According to DFT-r2SCAN, triclinic Cs5Mo4AsO16 (P-1, No. 2) has a formation energy of -2.14 eV per atom. According to r2SCAN+D4, LuGeSe3 (P21/c) has a volume of 22.3 Å³ per atom. According to DFT-r2SCAN, Lu2CrO6 (I-42m) has a magnetic moment of 0.00 μB per atom. According to DFT-r2SCAN, orthorhombic FePd3Tl intermetallic (Cmmm, No. 65) (remark: the magnetic order is undecided) has a largest atomic moment of 3.47 μB, a magnetisation of 0.56 T, a size of the spin polarisation at Fermi level of 37 % and a lead of parallel spins over the best other order of 1 meV per magnetic atom. At the DFT-r2SCAN level, rhombohedral TiVCN (R3m, No. 160) shows a largest atomic moment of 0.58 μB, a magnetisation of 0.00 T, a size of the spin polarisation at Fermi level of 0.00 % and a lead of parallel spins over the best other order of -10 meV per magnetic atom. According to DFT-r2SCAN, VMn3Co4 (Im-3m) has a magnetic moment of 1.74 μB per atom. At the DFT-r2SCAN level, hexagonal strontium zirconium nitride SrZrN2 (P63/mmc, No. 194) shows a volume of 14.5 Å³ per atom. According to DFT-r2SCAN, the (011) surface plane of orthorhombic Hf3BN (Pnma, No. 62) has a work function of 3.78 eV. According to RPBE, the (2-1-13) surface plane of trigonal praseodymium indium arsenide Pr12In5As9 (P31m, No. 157) has an adsorption energy of H by RPBE of -0.29 eV. According to r2SCAN+U+rVV10, Mn(AsF6)2 (R-3) has a formation energy of -2.44 eV per atom. According to DFT-r2SCAN, the (100) surface of NiCu4Ge (P4/nmm) has a work function of 4.67 eV. At the DFT-HSE06 level, Li4CdGe2TeSe6 (C2) shows a computed least direct gap of 2.62 eV and a computed band gap with spin-orbit coupling of 2.48 eV. At the DFT-r2SCAN level, Ta4Ag3Al4C2 (Pm) shows a density of 9.84 g/cm³, an energy above competing phases of 47 meV/atom, a cohesive energy of 5.76 eV/atom and a states at Fermi level of 0.29 per eV per atom. At the r2SCAN+U+rVV10 level, CuMoO4-III shows a shear modulus of 58 GPa and a Young's modulus of 150 GPa. At the r2SCAN+rVV10 level, monoclinic CmAs23Te12Se24 (Cm, No. 8) (remark: the magnetic order is undecided) shows a largest atomic moment of 6.70 μB, a magnetisation of 0.05 T and a lead of parallel spins over the best other order of 0.0 meV per magnetic atom. At the DFT-PBEsol level, cubic TiTc intermetallic (Pm-3m, No. 221) shows a computed band gap of 0.00 eV.